Simulation summary

α-cristobalite SiO2(101) surface with 4.9 OCH3 groups per nm², C atom (in CH3; bonded to 3 H, and to C of the surface) of reacted GaMe3 (split into C2H6Ga (on O) and C2H6 (with CH3 from the slab, with no bond to the surface)), coverage = 0.61/nm2
functional: r²SCAN+rVV10
remark: other products may be lower
bond length C-H: 1.09 Å
bond length C-C (to the surface): 1.52 Å
height above the adsorbate-free surface's top heavy atom: 1.0 Å

am-HfO2 with a surface F concentration of 6.7 at./nm², C atom (bonded to 3 H and C; C-C 1.53 Å) of intact adsorbed Ru(EtCp)2, coverage = 0.84/nm2
functional: r²SCAN+rVV10
remark: one small patch, and a learned potential made the glass; the surface is metastable, as it has a lower form
bond length C-H: 1.09 Å
height above the adsorbate-free surface's top heavy atom: 0.8 Å

adsorbate-free Pd(111), C atom (in C2H5Al; bonded to 3 H and C) of reacted AlEt3 (split into C2H5Al (on Pd) and 2 × C2H5 (on Pd)), coverage = 0.95/nm2
functional: r²SCAN+rVV10
remark: other products may be lower
bond length C-H: 1.09 Å
bond length C-C: 1.54 Å
height above the adsorbate-free surface's top heavy atom: 4.0 Å